Computed values

compound  space group  system  theory  remark  result
Si-substituted Ti(0001) (one host atom replaced in the top layer)  -  -  r²SCAN+rVV10 on rescaled rev-vdW-DF2 geometries  the same calculation in rev-vdW-DF2 missed its lab check on pure metals; magnetic, but relaxed without spin  Si-for-Ti substitution energy vs. solid silicon and titanium -2.28 eV; energy of the impurity at this site relative to the same kind of site 4.5 Å deep (negative means more stable here) -0.49 eV
Ru interstitial in a-GeSe$_2$  -  -1 charge state, Fermi level at the middle of the gap, averaged over supercells using the most stable site in each  r²SCAN+rVV10 on r²SCAN geometries  not checked against measurements; a learned potential made the glass; the guest binds to a flaw of the glass in some cells; an electronic state is unsure  solution energy relative to bulk Ru 0.04 eV; E$_{sol}$ vs. isolated Ru atom -6.63 eV
gaseous BMe2(StBu)  -  name: (tert-butanethiolato)dimethylborane  binary-encounter-Bethe (BEB) theory on Hartree-Fock orbitals with an ωB97M-V threshold  not checked against measurements  electron-impact ionisation rate coefficient for Maxwellian electrons at kT = 2 eV 4.7e-16 m³/s; electron-impact ionisation rate coefficient for Maxwellian electrons at kT = 3 eV 3.9e-15 m³/s; electron-impact ionisation rate coefficient for Maxwellian electrons at kT = 5 eV 2.7e-14 m³/s; electron-impact ionisation rate coefficient for Maxwellian electrons at kT = 10 eV 1.5e-13 m³/s
InGaZnO$_4$  P2/m  In-site vacancy neighboring interstitial H, Ga and Zn ordered in rows, charge -1, spin 1/2, on the In site with 6 O at a mean 2.19 Å, about Cs symmetry, nucleus: Ga with 5 O at 1.87 to 2.17 Å, 4.8 Å from the atom with the most spin, mean of 2 alike  r²SCAN on HSE06 geometries  -  C$_Q$(⁶⁹Ga) 8.29 MHz; net spin within the atom's Voronoi cell 0.000 electrons
diamond cubic Si  Fd-3m  Bi on Si's site next to interstitial H, charge 0, C3v symmetry, local vibrational mode: the highest of 2, mainly a stretch of Si-H  RPBE at r²SCAN's lattice  -  harmonic vibrational frequency (64-site supercell, single k-point) 1733 cm-1
β-Ga$_2$O$_3$  -  Ga-site vacancy, charge +1, spin 1, on the Ga site with 4 O at a mean 1.84 Å, about C1 symmetry, nucleus: Ga with 6 O at 1.91 to 2.08 Å, 1.99 Å from the atom with the most spin  DD-PBE0 on HSE06 geometries  a lower, rearranged state exists; the state is in doubt; the isotropic part lacks core polarization  Fermi contact term for ⁶⁹Ga -39.0 MHz; dipolar hyperfine coupling T(⁶⁹Ga) (A∥ = A$_{iso}$ + 2T) -0.41 MHz
gaseous FeCp(SiH3)(CO)2  -  name: dicarbonyl(cyclopentadienyl)(silyl)iron  binary-encounter-Bethe (BEB) theory on Hartree-Fock orbitals with an ωB97M-V threshold  not checked against measurements; Hartree-Fock's electronic state may differ from DFT's  peak electron-impact TICS 21.5 Å²; electron energy at the peak of the ionisation cross section 85 eV
[Zr(OH)$_6$]²⁻(aq)  -  S = 0 state in an octahedral environment  ωB97M-V/SMD//B3LYP-D4 with no outer waters  -  IAO charge on Zr 1.66 e; mean q$_{IAO}$ per OH ligand -0.61 e; partial charge on the most positive H atom from intrinsic atomic orbital analysis 0.373 e
RuAl  Pm$\bar{3}$m  interstitial He diffusion, at the highest-energy saddle point for 3D diffusion, He coordinated by 1 Ru and 2 Al  r²SCAN  rough, from a coarse k-mesh  trace of the relaxation volume tensor 8.2 Å3
polar orthorhombic HfO$_2$ (space group Pca2₁)  -  epitaxially strained to the (101) plane of the polar phase at -3% biaxial strain, in its own lowest-energy orientation  GGA-PBEsol  not checked against measurements  total energy relative to the ferroelectric orthorhombic (Pca2_1) film 0.0 meV per formula unit
prereaction complex for gas-phase formation of Pt(C2H5)Cl2I(CO)2 from PtCl2(CO)2 and CH3CH2I by oxidative addition (OA)  -  calculated as a singlet  ωB97X-D3(BJ)  -  entropy relative to the separated reactants at 298 K and 1 bar -151.0 J/(mol K); overall charge on the first reactant's atoms by Hirshfeld (stockholder) partitioning 0.00 e
F-43m GaAs containing 3.4×10²⁰ cm⁻³ of Ge_Ga defects (1.56% of Ga sites)  -  periodically repeated neutral dopants, lattice constants fixed at the undoped r2SCAN values  r²SCAN  not checked against measurements  Δ(E$_F$ − E$_{CBM}$) on switching on spin-orbit coupling for the pristine host in the rigid-band approximation (RBA) at the same n-type carrier density -0.001 eV